Calculated properties

At the PBEsol level, the band of the rock of CH3 bonded to Si (mixed with the antisymmetric Si-C stretch of CH3 bonded to Si; the 3rd highest in wavenumber of 3 such; one mode per cell) at the reacting site after the step O-H* + SiMe3Cl → O-SiMe2Cl* + CH4 on amorphous SiO<sub>2</sub> surface with 4.1 OH groups per nm² (computational cell 1.5 nm² in area) (remark: not checked against measurements; one small patch, and a learned potential made the glass; the product may have lower forms) shows an IR intensity per cell from the dynamic dipole normal to the surface of 2.8 km/mol.
According to r2SCAN+rVV10, the band of the Si-Cl stretch of Cl bonded to Si (mixed with the motion of the slab's own bonds; one mode per cell) at the reacting site after the step BCl3(g) → BCl2* + Cl* (at the two atoms of one dimer (bare Si and bare Si)) on otherwise H-passivated Si(001)-(2×1) surface (computational cell 2.4 nm² in area) (remark: not checked against measurements; this method's intensities are noisy on Si and Ge, and weak ones by twofold or more; the product may have lower forms) has an IR intensity per cell from the dynamic dipole normal to the surface of 18 km/mol.
According to rev-vdW-DF2, the band of the bend of OH bonded to two Hf (the 2nd highest in wavenumber of 3 such; one mode per cell) at the reacting site after the step O-H* + MoO2Cl2 → O-MoO2Cl* + HCl on hydroxylated (-111) surface of monoclinic HfO<sub>2</sub> with 2.3 terminal OH/nm² and 2.3 bridging OH/nm² (computational cell 1.3 nm² in area) (remark: not checked against measurements; the product may have lower forms) has an IR intensity per cell from the dynamic dipole normal to the surface of 2.3 km/mol.
At the PBEsol level, the band of the rock of CH3 bonded to Si (the 2nd highest in wavenumber of 3 such; 2 modes per cell) at the reacting site after the step O-H* + SiMe3(NMe2) → O-SiMe3* + HNMe2 on hydroxylated α-Al2O3(0001), with 15.3 bridging OH per nm² (1.4 nm² cell) (remark: not checked against measurements; the product may have lower forms) shows an IR intensity per cell from the dynamic dipole normal to the surface of 2.9 km/mol.
According to PBEsol, the band of the bend of CH bonded to two C and Hf (mixed with the C-C stretch of CH bonded to two C and Hf; the highest in wavenumber of 5 such; one mode per cell) at the reacting site after the step N-H* + Hf(MeCp)2Me(OMe) → N-Hf(MeCp)2(OMe)* + CH4 on β-Si<sub>3</sub>N<sub>4</sub>(0001) with NH<sub>2</sub> and NH coverages of 6.0 and 6.0 nm⁻² (computational cell 1.5 nm² in area) (remark: not checked against measurements; the product may have lower forms) has an IR intensity per cell from the dynamic dipole normal to the surface of 1.0 km/mol.